Computed values

crystal, case, theory, remark, binding energy per atom against free atoms (positive if bound) [eV], energy to split into adsorbed clusters of 4 and 2 atoms [eV], energy to split into adsorbed clusters of 3 and 3 atoms [eV]
"a 6-atom Sn cluster on Ru(0001), with a full layer of H in fcc hollows", "lowest form found, unreacted with the surface", RPBE, "the same calculation in r2SCAN+rVV10 missed its lab check; a larger cell may hold a lower, longer shape; rests on an intact structure that is metastable against reacting with the surface", 2.62, -1.12, -1.05